Calculated properties

Ag2LiF6 in Pc, #7
functional: r2SCAN
atomic volume: 13.1 Å3/atom